Calculated properties

r²SCAN+rVV10 predicts that CdSnAsP [R3m] (remark: without LO-TO splitting) has a highest Γ-point phonon frequency of 331 cm^-1.
r²SCAN+rVV10 gives rubidium mercury palladium bromide (Rb2Hg2PdBr8) [#12] (remark: without LO-TO splitting) a highest Γ-point phonon frequency of 252 cm^-1.
r2SCAN predicts that yttrium platinum silicide (YPt2Si2) [#129] (remark: without LO-TO splitting) has a highest Γ-point phonon frequency of 393 cm^-1.
r2SCAN predicts that gallium molybdenum sulfide (GaMo4S8) [#216] (remark: has imaginary modes; without LO-TO splitting) has a highest Γ-point phonon frequency of 471 cm^-1.
r2SCAN gives B2 YIr [Pm-3m] (remark: without LO-TO splitting) a highest Γ-point phonon frequency of 148 cm^-1.
r²SCAN+rVV10 gives Ba2Mg2As3 [C2/m] (remark: without LO-TO splitting) a highest Γ-point phonon frequency of 310 cm^-1.
r2SCAN predicts that CdCu2GeS2Te2 [#5] (remark: without LO-TO splitting) has a highest Γ-point phonon frequency of 333 cm^-1.
r²SCAN+U gives nickel aluminum fluoride (NiAlF5) [#71] (remark: without LO-TO splitting) a highest Γ-point phonon frequency of 795 cm^-1.
r2SCAN gives KNa2O15Si6Y [#74] (remark: without LO-TO splitting) a highest Γ-point phonon frequency of 1142 cm^-1.
r2SCAN predicts that A15 V3Si [Pm-3n] (remark: without LO-TO splitting) has a highest Γ-point phonon frequency of 350 cm^-1.
r²SCAN+rVV10 predicts that AlBS3 [#36] (remark: without LO-TO splitting) has a highest Γ-point phonon frequency of 775 cm^-1.
r²SCAN+rVV10 gives AsCaMgPSr [#36] (remark: without LO-TO splitting) a highest Γ-point phonon frequency of 315 cm^-1.
r²SCAN+rVV10 predicts that samarium bromide (SmBr3) [#63] (remark: without LO-TO splitting) has a highest Γ-point phonon frequency of 177 cm^-1.
r2SCAN predicts that Na2BeSe2 [Ibam] (remark: without LO-TO splitting) has a highest Γ-point phonon frequency of 501 cm^-1.
r²SCAN+U+rVV10 predicts that NH4V3O7 [P-1] (remark: without LO-TO splitting) has a highest Γ-point phonon frequency of 3450 cm^-1.
r²SCAN+rVV10 predicts that AgB4FO6 [#5] (remark: without LO-TO splitting) has a highest Γ-point phonon frequency of 1477 cm^-1.